Mn2BrF3 (P-3m1) was studied in r2SCAN+U+rVV10, where its mean Bader basin volume (Mn) equals 11.0 Å³, its mean Bader basin volume (Br) equals 35.5 Å³ and its mean Bader basin volume (F) equals 15.1 Å³.
Sc2Fe3Ru (R-3m) was studied in DFT-r2SCAN, where its plasma frequency equals 3.33 eV, its rms Fermi velocity equals 3.61 ×10⁵ m/s, its resistivity times mean free path equals 17.7 ×10⁻¹⁶ Ω m², its lowest plasma frequency equals 3.03 eV, its highest plasma frequency equals 3.88 eV and its resistivity times mean free path along best axis equals 14.3 ×10⁻¹⁶ Ω m².